CaMgSi₂O₆ glass, reaction Ca-O + H2O → Ca-OH + H-O of one molecule with one Ca-O bond, at one 2.36 Å bond picked as typical, with the attacked Ca bonded to 6 O, and the leaving O to 1 Si, 1 Mg and 1 Ca at angles of 104° and 129° to the bond, before the molecule comes / r²SCAN+rVV10 (remark: a learned potential made the glass) / net Bader charge of the calcium atom under attack 1.66 e / leaving O Bader charge -1.61 e